First-principles data

SrCaMgPSb in Cmc21
functional: DFT (PBEsol)
remark: doubtful
static dielectric constant: 16.2

chalcopyrite CuBSe2, (001) biaxial strain, ε∥ = +1.5%, ε⊥ = 0
functional: r2SCAN meta-GGA
static dielectric constant: 10.1

tetragonal ordered Cs0.5Rb0.5CaSb in P4mm, #99
functional: DFT (PBEsol)
static dielectric constant: 11.7

Zr3GeO8 in I-42m, +2% biaxial strain in the (110) plane
functional: DFT (PBEsol)
static dielectric constant: 25.5